Task: estimate the PET-OMat-S+D3(BJ) (machine-learned potential) result for Sb4Se3 (space group R-3m).
Answer: mean atomic volume 27.4 A^3/atom

Task: estimate the HSE result for AuCu5Sn2 (space group I4/mmm) (on the lattice of AuCu5Ga2).
Answer: D(E) averaged from about 0.2 eV below to about 0.2 eV above E_F 0.211 states/eV per atom

Task: estimate the GGA-PBEsol result for NiMgP (space group No. 129) (remark: without LO-TO splitting).
Answer: highest phonon wavenumber at q = 0 (without LO–TO splitting) 351 1/cm

Q: What does HSE give for Al4CO4 (space group No. 36) (+1.5% [001] uniaxial strain)?
A: The calculated electronic band gap is 5.09 eV.

Q: What does r²SCAN give for MgZn3S2Se2 (space group Amm2)?
A: The mean atomic volume is 21.9 A^3/atom.

Q: What does optB86b-vdW give for Ca2N2F (space group No. 15) ((001) biaxial strain, ε = +2%)?
A: The D(E) averaged from about 0.2 eV below to about 0.2 eV above E_F is 0.283 states/eV per atom.

Task: estimate the GGA-PBEsol result for CuNiSr2Sb2 (space group No. 187).
Answer: D(E) averaged from about 0.2 eV below to about 0.2 eV above E_F 0.550 states/eV per atom, G_VRH 32.32 GPa, VRH Young's modulus 81.92 GPa, elastic stiffness c11 124.3 GPa, elastic stiffness c12 58.24 GPa and elastic stiffness c13 29.74 GPa

Task: estimate the GGA-PBEsol result for AlSiP (space group No. 160).
Answer: mean atomic volume 20.4 A^3/atom

Q: What does HSE give for PbGe4S2Se3 (space group No. 160)?
A: The E_f is -0.23 eV/atom.

Q: What does GGA-PBEsol give for Mg3ZnHg2O6 (space group Pm) (remark: doubtful)?
A: The directionally averaged hole effective mass (harmonic mean) is 1.918 m_e.

Task: estimate the r²SCAN result for Bi2Mg2Sr (space group No. 139) ((001) biaxial strain, ε = -1%) (remark: without LO-TO splitting).
Answer: highest phonon wavenumber at q = 0 (without LO–TO splitting) 255 1/cm

Q: What does r²SCAN give for TiSc2CaO6 (space group No. 146)?
A: The mean atomic volume is 11.8 A^3/atom.